Calculated properties

Compound; System; Functional; Result
layered hexagonal AlN alloyed with Zn and Si (8.33% and 8.33% of the cation sublattice, respectively), flat layers imposed; on a wurtzite-phase (0001) template at -3% epitaxial strain, single quasirandom Al40Zn4Si4N48 supercell; r²SCAN+rVV10; "average AIM (Bader) charge of Al 2.52 e; average AIM (Bader) charge of Zn 1.07 e; average AIM (Bader) charge of Si 3.16 e; average AIM (Bader) charge of N -2.45 e"
gallium- and lutetium-codoped wurtzite AlN, with 16.7% and 16.7% of cation sites occupied, respectively; zero stress, one Al32Ga8Lu8N48 special quasirandom structure (SQS); r²SCAN+rVV10; "average AIM (Bader) charge of Al 2.49 e; average AIM (Bader) charge of Ga 1.63 e; average AIM (Bader) charge of Lu 1.93 e; average AIM (Bader) charge of N -2.26 e"